Simulation summary

Within harmonic transition-state theory on optB88-vdW//rev-vdW-DF2, the reaction Rh(EtCp)(chd)* → Rh(cyclo[C(CHCH3)CHCHCHCH])(chd)* + H* on Rh(111) precovered with 10.2 H per nm² (1.57 nm² cell, chd: 1,3-cyclohexadiene) (remark: the same calculation in rev-vdW-DF2 missed its lab check on clean surfaces' barriers; may be too fast, as any rise to the separated fragments isn't counted) is found to have a log10 of the forward rate constant in s⁻¹ (200 °C) of 8.8, a log10 of the forward rate constant in s⁻¹ (300 °C) of 9.5 and a log10 of the forward rate constant in s⁻¹ (400 °C) of 10.0.
the reaction SiH3N(CH3)2* → SiH2N(CH3)2* + H* on Mo(110) was studied in harmonic transition-state theory on rev-vdW-DF2 (remark: this method missed its lab check on barriers; it probably has a faster way to split), where its log10 of the forward rate constant in s⁻¹ (200 °C) equals 12.9, its log10 of the forward rate constant in s⁻¹ (300 °C) equals 12.9, its log10 of the forward rate constant in s⁻¹ (400 °C) equals 13.0, its log10 of the backward rate constant in s⁻¹ (300 °C, per site at unit coverages) equals 9.8 and its log10 of the reaction probability per collision from the gas (300 °C) equals 0.0.
Within harmonic transition-state theory on rev-vdW-DF2, the dissociation of adsorbed CH3NH2 into adsorbed CH3NH and H on Ru(10-15) (remark: this method missed its lab check on barriers) is found to have a log10 of the forward rate constant in s⁻¹ (200 °C) of 5.3, a log10 of the forward rate constant in s⁻¹ (300 °C) of 6.6, a log10 of the forward rate constant in s⁻¹ (400 °C) of 7.5, a log10 of the backward rate constant in s⁻¹ (300 °C, per site at unit coverages) of 1.0 and a log10 of the reaction probability per collision from the gas (300 °C) of 0.0.
the step in which adsorbed NH3 and adsorbed O react to give adsorbed NH2 and adsorbed OH on Co/Si-terminated CoSi(100) was studied in harmonic transition-state theory on RPBE//rev-vdW-DF2 (remark: a lower minimum lies just before the saddle), where its log10 of the forward rate constant in s⁻¹ (200 °C, per site at unit coverages) equals 6.5, its log10 of the forward rate constant in s⁻¹ (300 °C, per site at unit coverages) equals 7.6 and its log10 of the forward rate constant in s⁻¹ (400 °C, per site at unit coverages) equals 8.4.
Within harmonic transition-state theory on optB88-vdW//rev-vdW-DF2, the reaction NH3* + I* → NH2* + HI* on the Cu(111) surface (remark: the same calculation in rev-vdW-DF2 missed its lab check on barriers; only an estimate, as no saddle converged) is found to have a log10 of the forward rate constant in s⁻¹ (200 °C, per site at unit coverages) of -8.4, a log10 of the forward rate constant in s⁻¹ (300 °C, per site at unit coverages) of -4.7, a log10 of the forward rate constant in s⁻¹ (400 °C, per site at unit coverages) of -2.1 and a log10 of the backward rate constant in s⁻¹ (300 °C, per site at unit coverages) of 12.4.
Within harmonic transition-state theory on rev-vdW-DF2, the reaction cyclo[C(CH)CHCHCHCH]* → cyclo[C(C)CHCHCHCH]* + H* on Ir(211) (remark: this method missed its lab check on barriers) is found to have a log10 of the forward rate constant in s⁻¹ (200 °C) of 10.3, a log10 of the forward rate constant in s⁻¹ (300 °C) of 10.9, a log10 of the forward rate constant in s⁻¹ (400 °C) of 11.2 and a log10 of the backward rate constant in s⁻¹ (300 °C, per site at unit coverages) of 5.2.
CH3NCH* dissociation to CH2NCH* and H* on NiSi(010) with mixed Ni/Si termination (indexed with b < a < c) was studied in harmonic transition-state theory on r2SCAN+rVV10//rev-vdW-DF2 (remark: the same calculation in rev-vdW-DF2 missed its lab check on barriers), where its log10 of the forward rate constant in s⁻¹ (200 °C) equals 6.1, its log10 of the forward rate constant in s⁻¹ (300 °C) equals 7.1, its log10 of the forward rate constant in s⁻¹ (400 °C) equals 7.9 and its log10 of the backward rate constant in s⁻¹ (300 °C, per site at unit coverages) equals 6.3.
the reaction CH3OH* + F* → CH3O* + HF* on the W(110) surface was studied in harmonic transition-state theory on RPBE//rev-vdW-DF2 (remark: a lower minimum lies just before the saddle), where its log10 of the forward rate constant in s⁻¹ (200 °C, per site at unit coverages) equals 8.1, its log10 of the forward rate constant in s⁻¹ (300 °C, per site at unit coverages) equals 9.0 and its log10 of the forward rate constant in s⁻¹ (400 °C, per site at unit coverages) equals 9.6.
the reaction Al(Me-amd)I* → Al(Me-amd)* + I* on Al-terminated θ-CuAl2(001) (Me-amd: N,N'-dimethylacetamidinate) was studied in harmonic transition-state theory on optB88-vdW//rev-vdW-DF2 (remark: the same calculation in rev-vdW-DF2 missed its lab check on barriers), where its log10 of the forward rate constant in s⁻¹ (200 °C) equals 7.5, its log10 of the forward rate constant in s⁻¹ (300 °C) equals 8.5, its log10 of the forward rate constant in s⁻¹ (400 °C) equals 9.2 and its log10 of the backward rate constant in s⁻¹ (300 °C, per site at unit coverages) equals 10.9.
the reaction CHC* → C2* + H* on Si-terminated IrSi(011) (axes b < a < c) was studied in harmonic transition-state theory on optB88-vdW//rev-vdW-DF2 (remark: the same calculation in rev-vdW-DF2 missed its lab check on barriers), where its log10 of the forward rate constant in s⁻¹ (200 °C) equals -4.3, its log10 of the forward rate constant in s⁻¹ (300 °C) equals -1.2, its log10 of the forward rate constant in s⁻¹ (400 °C) equals 1.0 and its log10 of the backward rate constant in s⁻¹ (300 °C, per site at unit coverages) equals 3.5.
Within harmonic transition-state theory on r2SCAN+rVV10//rev-vdW-DF2, hydrogen transfer from adsorbed SiHI2 to the Si-terminated (10-11) surface of hexagonal MoSi2 to form adsorbed SiI2 (remark: the same calculation in rev-vdW-DF2 missed its lab check on barriers; the surface itself rearranges; an adsorbate has partly split; the saddle has no imaginary mode on a rigid slab; the barrier may be too low, as DFT didn't follow the whole path) is found to have a log10 of the forward rate constant in s⁻¹ (200 °C) of 10.3, a log10 of the forward rate constant in s⁻¹ (300 °C) of 10.7 and a log10 of the forward rate constant in s⁻¹ (400 °C) of 11.0.
splitting of chemisorbed PF3 into adsorbed PF2 and a fluorine adatom on Si-terminated CoSi2(111) was studied in harmonic transition-state theory on optB88-vdW//rev-vdW-DF2 (remark: the same calculation in rev-vdW-DF2 missed its lab check on barriers), where its log10 of the forward rate constant in s⁻¹ (200 °C) equals 2.5, its log10 of the forward rate constant in s⁻¹ (300 °C) equals 4.3, its log10 of the forward rate constant in s⁻¹ (400 °C) equals 5.6, its log10 of the backward rate constant in s⁻¹ (300 °C, per site at unit coverages) equals 4.2 and its log10 of the reaction probability per collision from the gas (300 °C) equals -3.1.